Simulation summary

crystal; space group; system; theory; surface energy [J/m^2]
SnTe₃; C2/m; (201̄) facet; r2SCAN+rVV10; 0.31
Re17OsGeAs41; Cm; (010) surface; r2SCAN+rVV10; 1.32